| Compound | Space group | Theory | Result |
|---|---|---|---|
| Au5Pd6Cr | P2/m, #10 | r²SCAN | elastic stiffness constant C44 41.9 GPa; elastic stiffness constant C55 28.7 GPa; elastic stiffness constant C66 50.6 GPa; elastic stiffness constant C15 -21.2 GPa; elastic stiffness constant C25 18.4 GPa; elastic stiffness constant C35 6.2 GPa |
| C14H10N4O6Zn | P-1, #2 | r²SCAN+rVV10 | elastic stiffness constant C24 0.3 GPa; elastic stiffness constant C25 -0.3 GPa; elastic stiffness constant C26 -2.8 GPa; elastic stiffness constant C34 -1.1 GPa; elastic stiffness constant C35 -12.4 GPa; elastic stiffness constant C36 -1.2 GPa |
| MnTb3B7 | Cmcm, #63 | r²SCAN | elastic stiffness constant C44 152 GPa; elastic stiffness constant C55 165 GPa; elastic stiffness constant C66 155 GPa |
| Pb2SO4F2 | C2/c, #15 | r²SCAN | elastic stiffness constant C44 24.8 GPa; elastic stiffness constant C55 18.9 GPa; elastic stiffness constant C66 16.6 GPa; elastic stiffness constant C15 -8.9 GPa; elastic stiffness constant C25 3.9 GPa; elastic stiffness constant C35 -0.1 GPa |